At the HSE06 + SOC level, positive charge carriers (holes) in ZrOSe (space group P213, No. 198) shows a S (900 K, doping 1e+18 cm⁻³) of 668 μV/K, a S (900 K, doping 1e+19 cm⁻³) of 470 μV/K, a S (900 K, doping 1e+20 cm⁻³) of 277 μV/K and a S (900 K, doping 1e+21 cm⁻³) of 116 μV/K.
At the HSE06 + SOC level, electron transport in tin monoxide (space group Pmn21, No. 31) shows a S (900 K, doping 1e+18 cm⁻³) of -580 μV/K, a S (900 K, doping 1e+19 cm⁻³) of -385 μV/K, a S (900 K, doping 1e+20 cm⁻³) of -215 μV/K and a S (900 K, doping 1e+21 cm⁻³) of -106 μV/K.
According to HSE06 + SOC, holes in CaBi2B4O10 (space group P-1) has a S (900 K, doping 1e+18 cm⁻³) of 750 μV/K, a S (900 K, doping 1e+19 cm⁻³) of 551 μV/K, a S (900 K, doping 1e+20 cm⁻³) of 352 μV/K and a S (900 K, doping 1e+21 cm⁻³) of 146 μV/K.
According to HSE06 + SOC, electron transport in Ag2HgSiTe3Se (space group Cm, No. 8) has a S (900 K, doping 1e+18 cm⁻³) of -512 μV/K, a S (900 K, doping 1e+19 cm⁻³) of -341 μV/K and a S (900 K, doping 1e+20 cm⁻³) of -182 μV/K.
At the r²SCAN + SOC level, electron transport in Hf(AsO4)F (space group C2/m, No. 12) shows a S (900 K, doping 1e+18 cm⁻³) of -744 μV/K, a S (900 K, doping 1e+19 cm⁻³) of -546 μV/K, a S (900 K, doping 1e+20 cm⁻³) of -349 μV/K and a S (900 K, doping 1e+21 cm⁻³) of -161 μV/K.
According to HSE06 + SOC, holes in BaPt2S4 (space group P21/m) has a S (900 K, doping 1e+18 cm⁻³) of 764 μV/K, a S (900 K, doping 1e+19 cm⁻³) of 566 μV/K, a S (900 K, doping 1e+20 cm⁻³) of 367 μV/K and a S (900 K, doping 1e+21 cm⁻³) of 170 μV/K.
At the r²SCAN + SOC level, holes in SiSe (space group Cmc21) (remark: The undoped crystal's own electrons and holes change the coefficient by 10 μV/K or more up to 10¹⁸ per cm³ at 600 K and up to 10¹⁹ at 900 K, and the second set's often at heavier doping and lower temperature too. Those values, of which some even have their sign reversed, hang on the gap, and on giving electrons and holes the same relaxation time. r2SCAN usually makes a gap too narrow. HSE06 gives these bands a gap of 1.01 eV) shows a S (900 K, doping 1e+18 cm⁻³) of -44 μV/K, a S (900 K, doping 1e+19 cm⁻³) of 363 μV/K, a S (900 K, doping 1e+20 cm⁻³) of 268 μV/K and a S (900 K, doping 1e+21 cm⁻³) of 91 μV/K.
According to HSE06 + SOC, positive charge carriers (holes) in Sr4BiNTe (space group I4mm, No. 107) has a S (900 K, doping 1e+18 cm⁻³) of 550 μV/K, a S (900 K, doping 1e+19 cm⁻³) of 376 μV/K, a S (900 K, doping 1e+20 cm⁻³) of 200 μV/K and a S (900 K, doping 1e+21 cm⁻³) of 68 μV/K.
At the HSE06 + SOC level, holes in Sc2(CO3)3 (space group I213) (remark: The holes are so heavy that they may hop rather than move in bands, which the calculation assumes) shows a S (900 K, doping 1e+18 cm⁻³) of 899 μV/K, a S (900 K, doping 1e+19 cm⁻³) of 700 μV/K, a S (900 K, doping 1e+20 cm⁻³) of 502 μV/K and a S (900 K, doping 1e+21 cm⁻³) of 303 μV/K.
At the r²SCAN + SOC level, electron transport in SbO(AsO4) (space group P212121, No. 19) shows a S (900 K, doping 1e+18 cm⁻³) of -528 μV/K, a S (900 K, doping 1e+19 cm⁻³) of -332 μV/K and a S (900 K, doping 1e+20 cm⁻³) of -151 μV/K.
According to r²SCAN + SOC, electron transport in Ag2MgGeTe4 (space group I-42m, No. 121) (remark: The undoped crystal's own electrons and holes change the coefficient by 10 μV/K or more up to 10¹⁹ per cm³ at 600 K and up to 10²⁰ at 900 K, and the second set's often at heavier doping and lower temperature too. Those values hang on the gap, and on giving electrons and holes the same relaxation time. r2SCAN usually makes a gap too narrow. HSE06 gives these bands a gap of 0.60 eV) has a S (900 K, doping 1e+18 cm⁻³) of -47 μV/K, a S (900 K, doping 1e+19 cm⁻³) of -131 μV/K, a S (900 K, doping 1e+20 cm⁻³) of -202 μV/K and a S (900 K, doping 1e+21 cm⁻³) of -87 μV/K.
At the HSE06 + SOC level, positive charge carriers (holes) in calcium magnesium metasilicate (space group C2/c, No. 15) (remark: The holes are so heavy that they may hop rather than move in bands, which the calculation assumes) shows a S (900 K, doping 1e+18 cm⁻³) of 875 μV/K, a S (900 K, doping 1e+19 cm⁻³) of 676 μV/K, a S (900 K, doping 1e+20 cm⁻³) of 478 μV/K and a S (900 K, doping 1e+21 cm⁻³) of 281 μV/K.